## atomic Cl adsorbed on amorphous SiO2 with 2.1 OSiMe3 and 2.1 OH per nm², areal density of adsorbates: 0.69 nm⁻²
r2SCAN+rVV10 results
remark: distant slab atoms move, so it may depend on the cell's size; one small patch, and a learned potential made the glass; the surface is metastable, as it has a lower form; at best metastable, as a reacted form is lower in r2SCAN+rVV10
surface preparation energy (distortion to the adsorption geometry): 0.26 eV
ΔE_int of the deformed adsorbate and slab: -0.84 eV
non-local van der Waals contribution to the adsorption energy: -0.12 eV
ΔZPVE upon adsorption: 0.02 eV
highest harmonic wavenumber of the adsorbate: 134 1/cm

## 3-hexyne adsorbed on amorphous Al2O3 with 7.2 OH per nm², molecular adsorbate, areal density 0.45 nm⁻²
r2SCAN+rVV10 results
remark: one small patch, and a learned potential made the glass; the surface is metastable, as it has a lower form; a bond of the surface opens
surface preparation energy (distortion to the adsorption geometry): 0.17 eV
adsorbate distortion energy: 0.01 eV
ΔE_int of the deformed adsorbate and slab: -1.05 eV
non-local van der Waals contribution to the adsorption energy: -0.40 eV